Simulation summary

Calculations on substitutional Ge on the P site in GaP (ground-state configuration in each charge state) with DD-r2SCAN (remark: not checked against measurements) yield a lowest principal value of the elastic dipole (positive if it expands the crystal) (charge 0) of -0.5 eV, a middle principal value of the elastic dipole (positive if it expands the crystal) (charge 0) of 5.5 eV and a highest principal value of the elastic dipole (positive if it expands the crystal) (charge 0) of 5.5 eV.

With ωB97X-D3(BJ), we obtain for the homogeneous gas reaction WCl$_5$ + SiF$_2$ → W(SiClF$_2$)Cl$_4$ (bond insertion) a Hirshfeld charge on the W in the product of 0.37 e and a Hirshfeld charge on the Si in the product of 0.39 e.